{"compound": "triclinic Nb4Pt5Sn5", "space_group": "P1, No. 1", "system": "Zn_{Pt} center (7-fold site), 1 out of 10", "method": "GGA-PBEsol", "remark": "doubtful", "substitution energy [eV]": 3.10}
{"compound": "tetragonal CaRh2GaGe", "space_group": "I4mm, No. 107", "system": "Zn_{Ga} center, 1 out of 5", "method": "r²SCAN", "substitution energy [eV]": 0.85}
{"compound": "monoclinic HfRu2FeC", "space_group": "P2/m, No. 10", "system": "Zr_{Hf} center, 1 out of 6", "method": "DFT-LDA", "remark": "doubtful: it includes the strain energy of another functional's geometry", "substitution energy [eV]": 0.21}
{"compound": "monoclinic In2GaTe2Se", "space_group": "C2, No. 5", "system": "S_{Se} center, 1 out of 5", "method": "r²SCAN", "substitution energy [eV]": 0.07}
{"compound": "tetragonal La2RuNi3Si4", "space_group": "P-4m2, No. 115", "system": "Cu_{Ru} center, 1 out of 4", "method": "MACE-MPA-0 (machine-learned potential)", "substitution energy [eV]": 0.72}
{"compound": "tetragonal Be2GeSiP4", "space_group": "I-4, No. 82", "system": "S_{P} center, 1 out of 16", "method": "OFR2", "remark": "doubtful: it includes the strain energy of another functional's geometry", "substitution energy [eV]": 0.35}
{"compound": "tetragonal Hf2TiO6", "space_group": "P42/mnm, No. 136", "system": "Zr_{Ti} center, 1 out of 4", "method": "rev-vdW-DF2", "remark": "doubtful: it includes the strain energy of another functional's geometry", "substitution energy [eV]": -1.08}
{"compound": "tetragonal MgRhZn", "space_group": "I4mm, No. 107", "system": "Li_{Mg} center, 1 out of 9", "method": "r²SCAN", "remark": "doubtful", "substitution energy [eV]": 0.36}